Computed values

In2Co (I4/mmm, no. 139); SevenNet-0 (machine-learned potential); elastic constant C11: 115.4 GPa; elastic constant C12: 70.01 GPa; elastic constant C13: 55.19 GPa; elastic constant C33: 85.08 GPa; elastic constant C44: -12.34 GPa
SnO2 (P3_121, no. 152); DFT (LDA); lowest optical phonon at the zone centre (negative if imaginary): 106.1 cm⁻¹; mean electronic relative permittivity: 4.433; long-wavelength refractive index (mean over directions): 2.105; vs experiment: SnO2 (rutile, P42/mnm): electronic permittivity = 3.9, refractive index = 1.9968 (tetragonal)